First-principles data

SiH(NMe2)3 adsorbed on Si(100)-(2×1), with one Cl on each dimer atom, coverage 0.85 × 10¹⁴ cm⁻², molecular state / r²SCAN+rVV10 (remark: the gap nearly closes, so it's sensitive to the cell and method) / closest-contact distance between adsorbate H and surface Cl atoms not bonded to each other: 2.82 Å / largest Δd(C-H) on adsorption: 0.010 Å